First-principles data

## H-saturated Si(100)-2×1 (two H per dimer, one on each Si), band of the antisymmetric C-H stretch of CH3 bonded to N (the higher in wavenumber of 2 such; 3 modes per cell) at the reacting site after the step Si-H* + HfCp(NMe2)3 → Si-Hf(C5H5)(NMe2)2* + HNMe2, in-plane cell area of 1.2 nm²
DFT-PBEsol results
remark: the product may have lower forms
harmonic wavenumber (intensity-weighted mean): 3000 cm-1